Calculated properties

When the band of the Hf-H stretch of HfH bonded to four O (one mode per cell) at the reacting site after the step O-Hf(OMe)3* → O-HfH(OMe)2* + H2C=O (earlier: Hf(OMe)4 monomer binds at O-H and loses OMe as MeOH) on Q³ α-cristobalite SiO2(101) surface (4.9 SiOH nm⁻²) (1.6 nm² surface cell) is calculated with PBEsol (remark: not checked against measurements; another conformer than in r2SCAN+rVV10; the product may have lower forms), the infrared intensity (per cell, field normal to the surface) is 160 km/mol. When interstitial O near the interface of amorphous ZrO2 on amorphous Al2O3 (0.9 Å into the amorphous Al2O3 from interface 1, bonded to 2 Al + 1 Zr at charge +2, bonded to 3 Al at charge -2) is calculated with HSE06 (remark: one site in one model; a metastable level; not converged with the cell's size; its depth differs with its charge; this method missed its lab check), the transition level above valence band of amorphous ZrO2 (-1/-2) is 1.34 eV, the transition level below conduction band of amorphous ZrO2 (-1/-2) is 3.72 eV, the transition level above valence band of amorphous Al2O3 (-1/-2) is 1.36 eV and the transition level below conduction band of amorphous Al2O3 (-1/-2) is 4.08 eV. We ran RPBE//r2SCAN+rVV10 on the etch step (*N)2(*NH)SiF + H2O(g) → (*N)(*NH)SiF(OH) + *NH (H2O breaking the Si-N back bond (to *N)) on β-Si3N4(0001) with 6.0 F and 6.0 NH per nm² (1.50 nm² cell) (remark: r2SCAN+rVV10 missed its lab check on barriers) and found that its activation barrier (from the adsorbed state) is 1.92 eV, its transition-state energy (relative to the separated reactants) is 1.86 eV and its reverse barrier is 0.33 eV. We ran binary-encounter-Bethe (BEB) theory on Hartree-Fock orbitals with an ωB97M-V threshold on gaseous CrO2(OEt)2 (name: diethoxodioxochromium) (remark: not checked against measurements; its ionization threshold is unsure) and found that its total electron-impact ionization cross section at 12 eV is 0.136 Å², its total electron-impact ionization cross section at 15 eV is 0.823 Å², its total electron-impact ionization cross section at 20 eV is 3.94 Å², its total electron-impact ionization cross section at 30 eV is 9.69 Å², its total electron-impact ionization cross section at 50 eV is 15.4 Å² and its total electron-impact ionization cross section at 70 eV is 17.3 Å².